Simulation summary

PBEsol predicts that Vac_Pd^0 (next to 8 Pt and 4 Ru) in Pd3Pt4Ru [I4/mmm, #139] (simulation box of 32 atoms) has a density of states within about 0.4 eV of the Fermi level of 1.356 states/eV per atom.

HISS predicts that LiCu2AgO4 [Pmm2] (remark: doubtful: a missing or small moment may come from starting with too little spin, or none) has a density of states within about 0.4 eV of the Fermi level of 0.271 states/eV per atom.

LDA gives Al2Ga2SrBa [P4mm, #99] a density of states within about 0.4 eV of the Fermi level of 0.354 states/eV per atom.

MS-PBEl gives Ge_As in AuSrAs [P6_3/mmc, #194] (1 in every 8 substituted) (remark: doubtful) a substitution energy of 0.7 eV.

r2SCAN+SOC gives a (100) slab of Mo8Ti [C2/m, #12] (12.0-Å-thick slab) (remark: doubtful: it includes the strain energy of another functional's geometry) a surface energy of 3.2 J/m2.

PBEsol gives Ge_P in KPO2H2 [C2/c, #15] (1 in every 4 substituted) a net spin moment of the cell of 1 μB and a largest spin moment on one atom of 0.240 μB.

PBEsol gives Nb16Mg2C9 [C2/m, #12] (near configuration) (remark: doubtful) an interaction energy of the pair (negative for attraction) of -0.460 eV.

r2SCAN+SOC predicts that a (010) slab of AlAg2 [P2_1/m, #11] (10.4-Å-thick slab) has a work function of 4.1 eV.

sX-LDA predicts that a neutral As-on-In antisite (site 4 of 6) in In6P3AsSb2 [Pm] (24-atom cell) has a computed gap between filled and empty levels of 0.000 eV.

r2SCAN+D3(BJ)-ATM gives a (110) slab of Sc2O [I4_1/amd, #141] (10.8-Å-thick slab) a density of states within about 0.2 eV of the Fermi level of 0.767 states/eV per atom.

r2SCAN predicts that VCrFe4Pt18 [I4/mmm] (remark: not the ground state) has a volume of 15 Å³/atom.

PET-OMAD-S (machine-learned potential) predicts that SnCaRb2 [Cmcm, #63] has an energy of formation of -0.1 eV/atom.

PBEsol gives Br_P in Y6SbP2Se3 [P-1, #2] (1 in every 6 substituted) a density of states within about 0.4 eV of the Fermi level of 0.358 states/eV per atom.

PBEsol gives InLa2CaO [P2/m, #10] a lattice constant a of 4.847 Å, a lattice constant b of 5.013 Å and a lattice constant c of 5.013 Å.

PBEsol gives a (110) slab of W3Nb [Fm-3m, #225] (4.5-Å-thick slab) a density of states within about 0.2 eV of the Fermi level of 1.029 states/eV per atom.

PBEsol predicts that Pt_Pd in AgPdMgSr [R3m, #160] (1 in every 8 substituted) has a substitution energy of -0.4 eV.